First-principles data

PET-MAD-S 1.6 (machine-learned potential) run on MgCdPF (P6̄m2) (remark: without LO-TO splitting) finished: highest-frequency Γ mode without LO–TO splitting = 460 cm-1
MACE-MPA-0 (machine-learned potential) run on SrSi₂ (P3̄m1) (remark: without LO-TO splitting) finished: highest-frequency Γ mode without LO–TO splitting = 361 cm-1
PBE run on AlInCdO₄ (R3m), cell parameters taken from MgInAlO₄ (remark: without LO-TO splitting) finished: highest-frequency Γ mode without LO–TO splitting = 820 cm-1
PET-OMAD-S (machine-learned potential) run on SrAgAs (P4₂/mmc) (remark: without LO-TO splitting) finished: highest-frequency Γ mode without LO–TO splitting = 315 cm-1
PBEsol run on CdHgSe2 (P-4m2), +1% biaxial strain in the (001) plane (remark: without LO-TO splitting) finished: highest-frequency Γ mode without LO–TO splitting = 181 cm-1
PBEsol run on CuRuTi₂ (P4mm) (remark: without LO-TO splitting) finished: highest-frequency Γ mode without LO–TO splitting = 305 cm-1
LDA run on CaCuOS (Pmmm) (remark: without LO-TO splitting) finished: highest-frequency Γ mode without LO–TO splitting = 459 cm-1
PET-OMat-S (machine-learned potential) run on ordered Sn₀.₂₅Ge₀.₁₂₅Si₀.₆₂₅ (Cmm2) (remark: without LO-TO splitting) finished: highest-frequency Γ mode without LO–TO splitting = 441 cm-1